Calculated properties

[r²SCAN+rVV10] Mo(CO)6 adsorbed on hydroxylated anatase TiO2(001), with 4.7 terminal OH per nm², coverage 0.78 per nm², intact (remark: not checked against measurements; the real surface's reconstruction is left out): adsorption energy (negative if bound) = -0.58 eV
[PBEsol on r²SCAN+rVV10 geometries] free-standing (111) slab of polar orthorhombic (Pca21) ZrO2 with 5 cation layers, polar axis c, with 1 × (O added as a peroxide) on each face per 46 Å² cell (remark: not checked against measurements): energy of the crystal that it was cut from relative to the bulk monoclinic (P21/c) phase = 52.3 meV per cation
[harmonic transition-state theory on RPBE//rev-vdW-DF2] SiI3 transfer from adsorbed cyclo[C(CH2CH3)(SiI3)CHCHCHCH] to the Ru/Si-terminated (110) surface of CsCl-type RuSi to leave adsorbed EtCp (remark: a lower path, on which other bonds change too, may exist; only an estimate, as no saddle converged): log10 of the backward rate constant in s⁻¹ (300 °C, per site at unit coverages) = -6.4, log10 of the reaction probability per collision from the gas (300 °C) = -18.8
[r²SCAN+rVV10] tetragonal (P42/nmc) Hf0.5Zr0.5O2 with Ba on 3.12% of the cation sites and compensating vacancies on 1.56% of the O sites, clamped to the polar phase's (111) plane at -3% biaxial strain, in its own lowest orientation, one quasi-random Zr16Hf15BaO63 cell (remark: not checked against measurements; the tetragonal cell is distorted, and is tetragonal only on average): theoretical band gap (counting any defect levels) = 4.47 eV
[r²SCAN+rVV10//rev-vdW-DF2] the reaction N2H4* → NH2NH* + H* on Rh(111) precovered with 1.9 acac per nm², 1.57 nm² cell, acac: acetylacetonate (remark: the same calculation in rev-vdW-DF2 missed its lab check on clean surfaces' barriers; the barrier may be too high, as the path starts above the reactants' lowest state; the slab's lower magnetic state isn't used; the clean surface's cell may differ in width): energy of the transition state less that on the clean surface, both relative to the gas = -0.01 eV
[PBE0-D3(BJ)] gaseous Ca(C5Me5)2: shortest Ca-C distance (centre to ligand) = 2.589 Å, longest Ca-C distance (centre to ligand) = 2.592 Å, intrinsic atomic orbital charge on the central Ca = 1.91 e, Bader charge on the central Ca = 1.47 e
[HSE06+rVV10 on r²SCAN+rVV10 geometries] single Mn atom on freestanding 1T-SnS2 monolayer with two S vacancies at nearest sites on opposite faces (remark: the same calculation in r2SCAN+rVV10 missed its lab check): energy relative to the free atom (at the transition state for passing through) = -1.19 eV, energy relative to an adatom on the pristine sheet (at the transition state for passing through) = 1.64 eV
[r²SCAN ΔSCF] 4H-silicon carbide, S_Si, 4H polytype, charge 0, on the Si site with 4 C at 1.88 to 1.89 Å, atom: C with 1 S at 1.80 Å and 3 Si at 1.87 to 1.95 Å, 1.8 Å from the defect (remark: such values missed their lab check): core-level C 1s binding-energy shift (relative to the same site in the perfect crystal) = 1.27 eV, core-level C 1s binding-energy shift (relative to the mean over C's sites in the perfect crystal) = 1.25 eV, initial-state part of the C 1s shift (relative to the same site in the perfect crystal) = 1.42 eV, final-state (screening) part of the C 1s shift (relative to the same site in the perfect crystal) = -0.15 eV
[RPBE//rev-vdW-DF2] surface reaction NH3(ad) → NH2(ad) + H(ad) on ethylbenzene-modified Ru(0001) (1.3 molecules nm⁻²), 1.59 nm² cell, PhEt: ethylbenzene (remark: the clean surface's cell may differ in width): energy of the transition state less that on the clean surface, both relative to the gas = 0.52 eV
[DFT-r2SCAN] amorphous InGaZnO_x (In/Ga/Zn molar ratio 3/1/1), O atom (bonded to 1 In, 1 Ga and 2 Zn at 1.90 to 2.16 Å), defect-free, quenched sample 1 (remark: such values missed their lab check; a learned potential made the glass): quadrupole coupling C_Q of ¹⁷O = 1.49 MHz, field-gradient asymmetry η = 0.79
[a collision-limit estimate on PBE0-D3(BJ) with Lindemann falloff] the gas-phase reaction AlH2(MeCp) → AlH(MeCp) + H (remark: not checked against measurements): log10 of an upper bound on the rate constant in s⁻¹ (300 °C, in 100 Pa of N2) = -12.1
[rev-vdW-DF2] CH3C(CH)NCHCHNC(CH)CH3 on the mixed aluminum/nickel-terminated NiAl (110) surface: net Bader charge on the adsorbate = -2.36 e, work function change on adsorption (one adsorbate per 1.64 nm²) = -0.86 eV, highest harmonic wavenumber of the adsorbate = 3058 cm-1